DFT results

Calculations on Cs2InCrI2Cl4 (I4/mmm) with HSE06 yield a computed VBM–CBM gap of 1.49 eV.

With rev-vdW-DF2, we obtain for the (11-20) surface of LaPtPdIn (R3m) (4.6 Å film) a WF of 4.00 eV.

Calculations on Al3 Cu1 La2 Zn4 (P-4m2) with optB86b-vdW yield an electronic density of states near the Fermi level (within about 0.4 eV) of 0.500 states/eV per atom.

With PBEsol, we obtain for AuCuNi3Sn2 (Cm) (remark: without LO-TO splitting) an ω_max(Γ) of 276 1/cm.

Calculations on Bi2 Ga1 Hf6 (P-62m) with SevenNet-l3i5 (machine-learned potential) (remark: doubtful: it relaxed to a cell whose proportions differ from the given one's by over 8%) yield a formation energy per atom of -0.25 eV atom⁻¹.

Calculations on a (11-20)-oriented surface of Be1 Na1 P1 (P-6m2) (3.7 Å film) with SCAN yield an electron affinity χ of 1.83 eV.

Calculations on Pd4Bi4TeSe3 (R3) with SCAN yield an electronic density of states near the Fermi level (within about 0.4 eV) of 0.407 states/eV per atom.

With r2SCAN, we obtain for a (100)-oriented surface of Al4 Co1 Ru3 (I4/mmm) (10.4 Å film) a mean distance to the closest neighbouring atom of 2.520 Å, a vertical distance between the film's topmost and bottommost nuclei of 8.328 Å and a shortest nearest-neighbor distance of 2.466 Å.

With HSE06, we obtain for the (001) surface of Ti3VC3 (Cmcm) (4.3 Å film) an electronic density of states near the Fermi level (within about 0.2 eV) of 0.194 states/eV per atom.

Calculations on S substituting for P (site 1 of 3) in W2P3 (C2/m) (1 in 18) with r2SCAN yield a lattice constant a of 12.75 Å, a cell length b of 3.222 Å, a length of lattice vector c of 9.263 Å, a mean dopant-site bond length (CN = 4) of 2.417 Å and a change in average atomic volume of 0.279 %.

Calculations on a Ge dopant on a Si site (site 2 of 2) in Ca1 Ir4 Si4 Zr1 (P4/mmm) (1 in 16) with r2SCAN+SOC yield a substitution energy E_sub of 0.70 eV.

With PBEsol, we obtain for a neutral Ni vacancy (site 4 of 4) in As1 Ga2 Ni9 (P4/mmm) (48-atom cell) an electronic density of states near the Fermi level (within about 0.4 eV) of 0.934 states/eV per atom, a spin polarization P close to the Fermi level of -8.66 %, a net spin magnetization integrated over the cell of 2.72 μ_B and a maximum spin magnetic moment on a single atom of 0.158 μ_B.